Calculated properties

8-formula-unit anatase TiO2 cell containing 2 Sb_Ti and 2 N_O, lowest-energy configuration found, zero stress, space group Pmm2, ideal anatase axes a ≤ b by LDA (remark: the same calculation in r2SCAN+rVV10 missed its lab check; functionals disagree on whether it's polar; the cell is polar, so this may be a frozen ferroelectric's response) -> a-axis soft-mode frequency 144 cm-1, frequency of the soft mode polarized along b 50 cm-1, soft-mode frequency along the c axis 349 cm-1, relative weight of the soft mode in the phonon part of the permittivity (E ∥ a) 0.17, fraction of the b-axis ionic permittivity due to the soft mode 0.27, soft-mode fraction of the ionic dielectric constant along c 0.28
individual tungsten atom adsorbed on the (0001) surface of ruthenium under an equibiaxial compressive strain of 1.5% by RPBE (remark: not checked against measurements) -> lowest hopping diffusion barrier 0.609 eV
gaseous Sn(iPr)(NMe2), name: (dimethylamido)(isopropyl)tin by binary-encounter-Bethe (BEB) theory on Hartree-Fock orbitals with an ωB97M-V threshold (remark: not checked against measurements) -> peak electron-impact total ionization cross section (TICS) 20.4 Å², peak position of the electron-impact ionization cross section 69 eV
bare TiN(100), reaction Mo(PhEt)2 → C16H19Mo* + H* (by C-H scission, with the H going to the surface's N; Mo(PhEt)2 = bis(ethylbenzene)molybdenum), 1.16 nm² cell, gas at 10 Pa by transition-state theory on rev-vdW-DF2//r2SCAN+rVV10 (remark: this method missed its lab check on sticking probabilities; a structure isn't fully relaxed; crowded by its periodic images; the product can fall back, so it assumes a further step that takes 1 s; with estimated vibrations) -> log10 of the net rate per site in s⁻¹ at 150 °C, for this reaction in the absence of competing ones -12.9, log10 of the net rate per site in s⁻¹ at 250 °C, for this reaction in the absence of competing ones -13.2, log10 of the net rate per site in s⁻¹ at 350 °C, for this reaction in the absence of competing ones -13.4, log10 of the net rate per site in s⁻¹ at 450 °C, for this reaction in the absence of competing ones -13.5
SiCl4 adsorption complex on clean W(110), not dissociated, surface concentration 0.88E14 cm-2 by vdW-DF2 (remark: the same calculation in r2SCAN+rVV10 missed its lab check; at best metastable, as a reacted form is lower in r2SCAN+rVV10) -> electronic adsorption energy ΔE_ads, exothermic negative -0.38 eV
gaseous Cu(NEt2), name: (diethylamido)copper by ωB97M-V//ωB97X-D3(BJ) (remark: not checked against measurements) -> first vertical ionization energy 6.78 eV, IP_ad 6.53 eV, EA_vert 0.64 eV, adiabatic electron affinity 0.75 eV, vertical photodetachment energy of the anion 0.84 eV
isolated slab with 3 metal-atom layers built from bulk ferroelectric Pca21 ZrO2 in the (111) orientation, polar axis [001], F-substituted surfaces, 4 O per 46 Å² on each face exchanged for 2 F apiece by r2SCAN+rVV10 (remark: not checked against measurements; it may have no barrier to the lower form; only metastable) -> mean bond length of F bound to 1 cation (at the polarization's positive face) 1.88 Å, mean Bader charge of F bound to 1 cation (at the polarization's positive face) -0.65 e, mean M–(μ_2-F) bond distance on the face with positive bound charge 2.17 Å, mean QTAIM charge of F with 2 nearest-neighbour cations at the polarisation's positive face -0.75 e, mean M–(μ_3-F) bond distance on the face with positive bound charge 2.29 Å, mean QTAIM charge of F with 3 nearest-neighbour cations at the polarisation's positive face -0.80 e
amorphous SiO2 with 4.1 OH per nm², reaction O-[C4H12NSi]* + Ru(dmpd)2 → O-Ru(dmpd)* + [C4H12NSi]dmpd (Ru(dmpd)2 = bis(2,4-dimethylpentadienyl)ruthenium) at a full inhibitor layer of bis(dimethylamino)dimethylsilane (bound by SiMe2(NMe2)2 + H* → SiC4H12N* + C2H7N; 2.1 per nm²), less one molecule per cell,, 1.45 nm² cell, gas at 10 Pa by transition-state theory on rev-vdW-DF2//r2SCAN+rVV10 (remark: not checked against measurements; from a constrained structure, not a true saddle; one patch of a glass that a learned potential made; the final products' energy is unknown; the reference layer relaxed to a lower form; the slab has a lower form; with estimated vibrations) -> log10 of the net rate per site in s⁻¹ at 150 °C, for this reaction in the absence of competing ones -49.5, log10 of the net rate per site in s⁻¹ at 250 °C, for this reaction in the absence of competing ones -40.3, log10 of the net rate per site in s⁻¹ at 350 °C, for this reaction in the absence of competing ones -34.0
BNB* → BN* + B* on Mo(321) by harmonic transition-state theory on rev-vdW-DF2 (remark: this method missed its lab check on barriers; a lower path, on which other bonds change too, may exist) -> log10(kf/s⁻¹) at 200 °C 7.8, log10(kf/s⁻¹) at 300 °C 8.8, log10(kf/s⁻¹) at 400 °C 9.4, log₁₀(k_−1/s⁻¹), reverse step, per site with θ = 1 for each reacting adsorbate, T = 300 °C 3.4
amorphous Si3N4 with 4.3 NH2 and 4.3 NH per nm², (cyclopentadienyl)tris(dimethylamido)hafnium adsorbed on a full inhibitor layer of butanal (bound by butanal → C4H8O*; 0.9 per nm²), 1.16 nm² cell, gas at 10 Pa by transition-state theory on optB88-vdW//r2SCAN+rVV10 (remark: not checked against measurements; one patch of a glass that a learned potential made; the slab has a lower form; with estimated vibrations) -> log10 of the equilibrium fractional coverage of the molecular (non-dissociated) precursor state at 250 °C, ignoring its reactions -2.8
a-InGaZnO4 (low density, 4.75 g/cc), O atom (bonded to 1 Ga and 2 Zn; 3.97 Å from the defect) at interstitial H (charge +1; as a hydroxyl; nearest metals Ga at 2.4 Å, Zn at 2.6 Å, Ga at 3.2 Å, In at 3.2 Å and Ga at 3.4 Å) by r2SCAN (remark: such values missed their lab check; a learned potential made the glass; includes a lasting rearrangement of the glass) -> oxygen-17 quadrupolar coupling C_Q 4.64 MHz, electric-field-gradient (EFG) asymmetry η 0.33
MoO2Cl2* + H* -> MoO2Cl* + HCl* step on the Si-terminated tetragonal MoSi2(112) slab by rev-vdW-DF2 (remark: this method puts whole depositions too far uphill; the surface itself rearranges) -> ΔrE for separately adsorbed species 0.70 eV
gaseous CrBr, name: chromium monobromide by binary-encounter-Bethe (BEB) theory on Hartree-Fock orbitals with an ωB97M-V threshold (remark: not checked against measurements; Hartree-Fock's electronic state may differ from DFT's) -> Maxwellian electron-impact ionization rate coefficient at Te = 2 eV 5.2e-16 m³/s, Maxwellian electron-impact ionization rate coefficient at Te = 3 eV 3.4e-15 m³/s, Maxwellian electron-impact ionization rate coefficient at Te = 5 eV 1.8e-14 m³/s, Maxwellian electron-impact ionization rate coefficient at Te = 10 eV 7.4e-14 m³/s
wurtzite Al0.67Sc0.33N(0001) capacitor with short-circuited Pt(111) electrodes, 12 cation planes thick, ordered alloy with zigzag chains of the rarer cation, fcc Pt strained to fit the film, abrupt single-domain model, at the interface that the polarization points toward by r2SCAN+rVV10 (remark: not checked against measurements) -> height of the first electrode layer above the film's outermost cations 2.41 Å, Δz_buckling (first electrode layer) 0.08 Å, Q_Bader/A of the electrode's nearer half -5.27 e/nm², average Bader charge per N atom in the film's outermost N layer -2.18 e, furthest extent of the film's nitrogen beyond its last cation layer towards the electrode -0.46 Å
wurtzite GaN (P63mc), Fe on Ga's site next to a vacancy of Ga, charge -3, spin 5/2, about C1 symmetry, nucleus: Ga with 4 N at 1.86 to 1.98 Å, 3.13 Å from the atom with the most spin by HSE06 (remark: the isotropic part lacks core polarization) -> principal value of A(⁶⁹Ga) closest to zero 15.7 MHz, ⁶⁹Ga principal hyperfine coupling constant (second largest in magnitude) 16.4 MHz, gallium-69 hyperfine parameter along the principal axis of strongest coupling 20.9 MHz
polar Pca2_1 Hf0.5Zr0.5O2(001) slab between the (110) faces of two tungsten electrodes shorted together, single-domain ordered alloy 8 cation planes thick, atomically sharp interfaces, body-centered cubic tungsten strained to the film, top contact with lanthanum replacing every outermost cation and 1/2 oxygen removed per replaced cation, polarization measured from cubic fluorite and directed away from that contact by PBEsol with a finer k-mesh on r2SCAN+rVV10 geometries (remark: the same calculation in HSE06 missed its lab check) -> φBn at the interface where P points from the electrode into the film 1.97 eV, electron Schottky barrier height with polarization pointing toward the interface 1.65 eV, hole barrier Φh at the interface with negative bound polarization charge 2.07 eV, Schottky barrier for holes ΦBp (P toward the contact) 2.39 eV
N-Ga3 dangling bond near the polar GaN/SiO2 interfaces, 0.8 Å into the GaN from interface 2, the N face, (000-1), of GaN against SiO2, total charge 0, reaction: N• + H2 → N-H + H by r2SCAN+rVV10 (remark: one path at one site in one model; not checked against measurements) -> energy of the initial state with respect to the neutral dangling bond plus free H2 -0.12 eV, final-state energy, EFS, with the bare neutral dangling bond and H2 in the gas phase as the energy zero -0.46 eV, reaction energy from isolated reactants to isolated products -0.31 eV
Cl_O defect in a-In-Zn-O (In/Zn = 1/2), relative to half a molecule each of Cl2 and O2, electron chemical potential at the CBM, O site with original nearest neighbours Zn at 1.87, 1.89 Å and In at 2.13 Å by HISS (remark: a learned potential made the glass; not checked against measurements; one site in one model; includes a lasting rearrangement of the glass) -> E_f (q = -1) 2.43 eV
gas-phase fragmentation of the MoCl5(OH)⁻ anion to MoCl5⁻ and neutral OH by ωB97M-V//ωB97X-D3(BJ) (remark: not checked against measurements; far from the other functionals) -> dissociation energy (T = 0 K) 2.23 eV
gaseous SiMe2(OSiH3), name: dimethyl(siloxo)silicon by ωB97M-V//ωB97X-D3(BJ) -> excess-electron orbital RMS radius (optimised anion) 1.9 Å
amorphous In-Ga-Zn oxide (In:Ga:Zn = 3:1:2), In atom (bonded to 6 O; 3.99 Å from the defect) at an O vacancy (charge +2; the missing O was bonded to 1 In, 2 Ga and 1 Zn; nearest metals Zn at 2.0 Å, In at 2.1 Å, Ga at 2.2 Å, Ga at 2.3 Å and In at 3.7 Å) by HSE06 on r2SCAN geometries (remark: such values missed their lab check, which had only other elements; a learned potential made the glass; includes a lasting rearrangement of the glass) -> ¹¹⁵In quadrupolar coupling constant C_Q -160 MHz
gaseous Sn(SH), name: (sulfanyl)tin by CCSD(T)//ωB97X-D3(BJ) (remark: not checked against measurements) -> first vertical ionization energy 7.05 eV, IP_ad 7.02 eV, EA_vert 1.03 eV, adiabatic electron affinity 1.18 eV, vertical photodetachment energy of the anion 1.24 eV
SrNi2As2 (I4/mmm), r2SCAN structure by r2SCAN + spin-orbit coupling -> ballistic-limit conductance per cross-sectional area, current crossing the (001) plane 0.410 ×10¹⁵ S/m², ballistic-limit conductance per cross-sectional area, current crossing the (100) plane 0.715 ×10¹⁵ S/m², ballistic-limit conductance per cross-sectional area, current crossing the (110) plane 0.704 ×10¹⁵ S/m², ballistic-limit conductance per cross-sectional area, current crossing the (101) plane 0.688 ×10¹⁵ S/m², ballistic-limit conductance per cross-sectional area, current crossing the (111) plane 0.691 ×10¹⁵ S/m²
the aqueous cleavage of the Ge-O bond of Ge(OH)2F-OGe(OH)3 (a cluster model of GeO2) by H3PO4, 3 further explicit waters, etchant at 1 mol/L, associative path by r2SCAN-D4/SMD//B3LYP-D4 (remark: this method missed its lab check) -> G_rel of the reactant complex (RC) at 25 °C, with the infinitely separated reactants set to zero -9.8 kJ mol⁻¹, relative Gibbs energy of TS1 (Ge-O formation, 25 °C, separated reactants taken as zero) -1.7 kJ mol⁻¹, Gibbs energy change from the separated reactants to the first intermediate (adduct) at 25 °C -23.7 kJ mol⁻¹, TS2 free energy referenced to the free reactants (H-transfer step, T = 25 °C) -3.8 kJ mol⁻¹, free energy of intermediate 2 (an adduct) with respect to the isolated reactants at 25 °C -6.8 kJ mol⁻¹, ΔG‡ for Ge-O bond cleavage via TS3 measured from the separated reactants at 25 °C 21.2 kJ mol⁻¹
a-InGaZnO (In:Ga:Zn = 1:2:1), Zn atom (neighbours O at 1.99, 2.01, 2.10 and 2.11 Å; H at 1.82 Å; nearest metal Zn at 2.92 Å; 1.82 Å from the defect) at interstitial H (charge -1; as H on metal; nearest metals Zn at 1.8 Å, In at 1.9 Å, Zn at 2.8 Å, Ga at 3.0 Å and Zn at 3.2 Å) by r2SCAN ΔSCF (remark: not checked against measurements; a learned potential made the glass; usually not the lowest form at this charge; includes a lasting rearrangement of the glass; without the cell's charged background, about 0.2 eV higher per unit of positive charge) -> core-electron binding energy shift ΔCEBE of Zn 2p from the Zn mean in the defect-free film -0.47 eV
Si(100)-(2×1) surface with one NH2 and one H per dimer and all NH2 groups aligned on one side of the row, reaction Si-H* + aniline → Si-NHPh* + H2, supercell area of 1.18 nm² by rev-vdW-DF2//r2SCAN+rVV10 (remark: r2SCAN+rVV10 missed its lab check on barriers) -> activation barrier from the adsorbed state 1.90 eV, apparent barrier (transition state vs. separated reactants) 1.27 eV
AlN(10-10), with one OH on each top Al and one H on each top N, after adsorbing 2.2 HCl per nm², reaction HCl(g) → HCl(surface, split or whole), cell area 0.93 nm² by rev-vdW-DF2//r2SCAN+rVV10 (remark: not checked against measurements; a rebuilt layer, which a real surface needn't reach; the starting surface has a lower form) -> avg. reaction energy, zero to current coverage -1.04 eV, avg. reaction energy, initial coverage 1.1 nm⁻², final coverage as stated -1.38 eV
CH4 adsorption complex on clean Pt(111), not dissociated, surface concentration 0.94E14 cm-2 by rev-vdW-DF2 (remark: the same calculation in r2SCAN+rVV10 missed its lab check) -> electronic adsorption energy ΔE_ads, exothermic negative -0.15 eV
otherwise hydrogen-terminated 4H-SiC(0001) surface with steps one bilayer high, reaction BH3(g) → BH2* + H* (dissociative adsorption) at two neighbouring atoms of a step's edge (bare C and bare C), surface supercell of 2.62 nm² by r2SCAN+rVV10 (remark: this method missed its lab check on barriers; a spin crossing wasn't calculated) -> activation energy from the adsorbed state 0.11 eV, apparent activation energy (TS relative to the separated reactants) -0.70 eV, barrier for the reverse reaction 3.66 eV
polar orthorhombic (Pca21) HfO2 with Zr on 50% of the cation sites, with the dopants filling adjacent cation planes in turn, normal to the polar phase's b axis, stress-free, Hf16Zr16O64 cell, uniform polarization reversal with the polar and spacer layers swapping roles by r2SCAN+rVV10 (remark: this method missed its lab check; another path to the same state is lower; real films switch at far lower fields) -> ideal coercive field from the steepest point of the switching energy profile, forward 17.4 MV/cm, intrinsic Ec from the steepest slope of the path (backward) 17.3 MV/cm
amorphous Al2O3 with 7.2 OH groups/nm², surface Al atom (bonded to 4 O, and to O of the adsorbate; 3.2 Å below the adsorbate-free surface's top heavy atom; one of 2 alike) beside reacted MeCHO (bonded to the surface, from which H2O came loose), surface coverage 0.90 nm⁻² by r2SCAN on r2SCAN+rVV10 geometries (remark: one small patch, and a learned potential made the glass; the surface is metastable, as it has a lower form; other products may be lower) -> Bader atomic charge q(Al) in the electronic ground state 2.49 e, final-state partial charge on Al from Bader analysis, including the charge of the core hole 2.93 e, range of initial-state Al 2p3/2 core-level shifts among like atoms (max − min) 0.16 eV
single F-for-O substitution in amorphous-phase In2O3, at an O site with original In–O bond lengths of 2.09, 2.14 and 2.17 Å by HISS (remark: a learned potential made the glass; not checked against measurements; one site in one model) -> O vacancy filling energy relative to ½F2 (q = +2 empty, q = +1 filled, EF at the CBM, negative if exothermic) -3.83 eV